DFT results

wurtzite aluminium nitride (P6₃mc), N-Y pair (Nᵢ–Y_Al), charge 0, spin 1/2, about Cs symmetry, nucleus: Al with 4 N at 1.79 to 1.88 Å, 1.79 Å from the atom with the most spin, mean of 2 alike | PBEsol on HSE06 geometries | ²⁷Al nuclear quadrupole coupling constant (NQCC) 5.32 MHz | spin-up minus spin-down electron count in the atom's Voronoi cell 0.023 electrons
alpha-aluminum(III) oxide, Os replacing Al, charge 0, spin 1/2, about C3 symmetry, nucleus: Al with 6 O at 1.85 to 1.97 Å, 2.81 Å from the atom with the most spin, mean of 3 alike | hybrid DFT (HSE06) | ²⁷Al nuclear quadrupole coupling constant (NQCC) -1.79 MHz | EFG asymmetry parameter η 0.42 | spin-up minus spin-down electron count in the atom's Voronoi cell 0.001 electrons